First-principles data

| crystal | space group | case | theory | remark | result |
|---|---|---|---|---|---|
| 2H polytype of MoTe2 (P63/mmc) with niobium replacing 12.5% of the molybdenum (1.6×10²¹ dopant atoms per cm³) | - | periodically doped bulk layered solid, neutral dopants, cell held at the pristine r2SCAN+rVV10 size and shape, no spin-orbit interaction | TASK on r²SCAN+rVV10 geometries | not checked against measurements | total spin moment per impurity 0.13 Bohr magnetons; local magnetization on Nb 0.01 Bohr magnetons; magnetic moment on the atoms neighboring Nb -0.01 Bohr magnetons |
| clean Cu(111) vs. methylated amorphous SiO2 as a proxy for SiOCH, with Si-CH3 and OH densities of 2.8 and 1.4 nm⁻² | - | initial uptake of RuO4 after the inhibitor acetylacetone (enol) (100 Pa; a full layer wherever it stays), precursor partial pressure 10 Pa | transition-state theory on rev-vdW-DF2//r²SCAN+rVV10 (no better than guessing on published processes) | this method missed its lab check on sticking probabilities; first steps on ideal surfaces, not a film's selectivity; one patch of a glass that a learned potential made; the slab may have a lower form; this approach missed its lab check on selectivity; uptake on Cu(111) may be too high; uptake on SiOCH may be too low | log10 of the uptake rate ratio of Cu(111) to SiOCH at 150 °C 13.8; log10 of the uptake rate ratio of Cu(111) to SiOCH at 250 °C 11.9; log10 of the uptake rate ratio of Cu(111) to SiOCH at 350 °C 10.6 |
| reaction BH(NH2)(g) → B(NH2)(g) + H(g) | - | - | B2GP-PLYP-D3(BJ)//ωB97X-D3(BJ) | not checked against measurements | bond cleavage energy at 0 K 3.02 eV |
| monoclinic HfO2 | P21/c | interstitial Ti, net spin 0 μB at charge +2 and 1 μB at charge +1 | HISS | the spin is unsure; a lower electronic state was found; the host also self-traps holes; such values missed their lab check | vertical emission energy for recombination of a valence band hole with the defect in charge state +1 3.93 eV; vertical optical transition energy for hole ionization at q = +2 5.71 eV |
| AlH2Cl* ⟶ AlH2* + Cl* at the Al-terminated (110) facet of γ-phase TiAl | - | - | RPBE//rev-vdW-DF2 | - | transition-state energy relative to the gas-phase reactant -1.06 eV |
| amorphous Ga2O3 | - | Ga atom (bonded to 5 O; 3.74 Å from the defect) at interstitial H (charge -1; as H on metal; nearest metals Ga at 1.6 Å, Ga at 2.2 Å, Ga at 2.5 Å, Ga at 2.6 Å and Ga at 3.2 Å) | LAK on r²SCAN geometries | such values missed their lab check; a learned potential made the glass; usually not the lowest form at this charge; includes a lasting rearrangement of the glass | gallium-71 quadrupolar coupling C_Q -17.6 MHz |
| an isolated pair of neutral W and Hg atoms | - | lowest electronic state found, head-on collision, by centre-of-mass energy | scalar-relativistic MP2 | not checked against measurements; lacks spin-orbit coupling, which matters here | r_min at 1 eV 2.251 Å; r_min at 3 eV 2.081 Å; r_min at 30 eV 1.560 Å; r_min at 100 eV 1.265 Å |
| ZnCl2 on hydroxylated wurtzite ZnO (10-10) with 3.0 on-top OH, 3.0 bridging OH and 3.0 co-adsorbed H2O molecules per nm² | - | molecular adsorption, coverage 0.75 nm⁻² | r²SCAN+rVV10 | a bond of the surface opens | surface deformation energy 1.31 eV; distortion energy of the adsorbate, E_dist,ads 1.06 eV; adsorbate-surface interaction energy E_int at the adsorbed geometry -4.61 eV; nonlocal correlation contribution to the adsorption energy (dispersion) -0.37 eV; zero-point vibrational energy difference upon adsorption 0.02 eV; maximum adsorbate vibrational wavenumber (harmonic approximation) 338 cm⁻¹ |
| H interstitial near the interfaces of a HfO2/SiO2/Si(110) gate stack | - | 1.7 Å into the amorphous SiO2 from interface 4, the lower (110) face of Si against SiO2, bonded to 1 O at charge +1, bonded to 2 Hf at charge -1 | HSE06 | one site in one model; a metastable level; the H stays a proton, with its electrons on the stack's own atoms; a charge may be bound only by the small cell; its depth differs with its charge; this method missed its lab check; includes rebonding | configuration coordinate displacement ΔQ for the 0/-1 transition 10.5 amu^½ Å |
| free pair of neutral beryllium and cadmium atoms | - | unrestricted formalism, lowest electronic state obtained | scalar-relativistic r²SCAN | - | net number of unpaired electrons at 0.4 Å 2; net number of unpaired electrons at 0.45 Å 2; net number of unpaired electrons at 0.5 Å 2; net number of unpaired electrons at 0.6 Å 2; net number of unpaired electrons at 0.7 Å 2; net number of unpaired electrons at 0.8 Å 2 |
| densified glassy SiO2 | - | one H2O molecule, at rest in the deepest energy well of a single cell, centered 1.6 Å from the closest atom of the undisturbed matrix, with a closest contact of 1.64 Å between H and O | r²SCAN+rVV10 | the glass is a bond-switching model | highest harmonic normal-mode frequency of the gas species with the glass network fixed 3540 cm⁻¹; 2nd highest guest harmonic frequency in the frozen-host approximation 3160 cm⁻¹; 3rd highest harmonic vibrational wavenumber of the guest in the rigid glass 1580 cm⁻¹; 4th highest harmonic frequency of the guest (host atoms fixed) 890 cm⁻¹; 5th highest harmonic frequency of the guest (host atoms fixed) 770 cm⁻¹; 6th highest harmonic frequency of the guest (host atoms fixed) 630 cm⁻¹ |
| bare C54-TiSi2(001) versus methylated amorphous SiO2 (a model of SiOCH), with 2.8 Si-CH3 and 1.4 OH per nm² | - | initial uptake of tricarbonyl(trimethylenemethane)ruthenium after the inhibitor bis(dimethylamino)dimethylsilane (100 Pa; a layer with a one-molecule gap in each cell wherever it stays, which leaves SiOCH with none), precursor partial pressure 10 Pa | transition-state theory on r²SCAN+rVV10 (no better than guessing on published processes) | this method missed its lab check on sticking probabilities; first steps on ideal surfaces, not a film's selectivity; one patch of a glass that a learned potential made; the slab has a lower form; the slab may have a lower form; this approach missed its lab check on selectivity; uptake on SiOCH may be too low; uptake on TiSi2(001) may be too high | log₁₀(r(TiSi2(001))/r(SiOCH)), T = 150 °C 11.0 |
| polar orthorhombic (Pca21) ZrO2 with Pb on 3.12% of the cation sites and compensating vacancies on 1.56% of the O sites | - | stress-free, one quasi-random Zr31PbO63 cell, uniform polarization reversal through the tetragonal structure | r2SCAN | the same calculation in r2SCAN+rVV10 missed its lab check; real films switch at far lower fields | homogeneous-switching coercive field from the path's steepest slope, forward 9.0 MV/cm; theoretical intrinsic coercivity from the steepest slope of the polarization-reversal path, backward 3.0 MV/cm |
| 4H hexagonal PbZrO3 | - | stress-free, space group Cc | r²SCAN+rVV10 | not checked against measurements; the 4H hexagonal cell's phonons weren't tested | shortest unit-cell edge 5.916 Å; intermediate unit-cell dimension 6.101 Å; max(a, b, c) 10.203 Å; V_cell/Z 80.51 Å³; maximum ionic displacement relative to the ideal sites 1.28 Å |
| amorphous In-Ga-Zn-O (In:Ga:Zn = 1:4:1) | - | O atom (bonded to 3 Ga at 1.83 to 2.01 Å), quenched structure 2, no defects | HSE06 on r²SCAN geometries | such values missed their lab check; a learned potential made the glass | ¹⁷O quadrupolar coupling constant C_Q 4.94 MHz |
| amorphous In-Ga-Zn-O (In:Ga:Zn = 1:3:2) | - | O atom (bonded to 2 Ga and 1 Zn; 3.86 Å from the defect) at interstitial H (charge +1; as a hydroxyl; nearest metals Ga at 2.4 Å, Zn at 2.5 Å, Ga at 2.9 Å, In at 3.0 Å and In at 3.0 Å) | r2SCAN | such values missed their lab check; a learned potential made the glass; the sign means little, as η is near 1 | ¹⁷O quadrupolar coupling constant C_Q 5.21 MHz; asymmetry parameter η of the electric field gradient tensor 0.92 |